Computed values

Within HSE06, cubic Ba$_2$ZrSnO$_6$ (Fm$\bar{3}$m) (remark: doubtful: the cell and its end members may not have kept one structure) is found to have an enthalpy of mixing ΔH$_{mix}$ from the I4/mcm end members BaZrO$_3$ and BaSnO$_3$ of -23.70 meV atom⁻¹.